First-principles data

r2SCAN+rVV10 gives an O atom (bonded to 3 Pd of the surface) of adsorbed atomic O on bare Pd(111) (coverage 0.95 per nm²) a shortest bond length O-Pd (to the surface) of 1.97 Å, a longest bond length O-Pd (to the surface) of 1.98 Å and a height above the adsorbate-free surface's top heavy atom of 1.1 Å.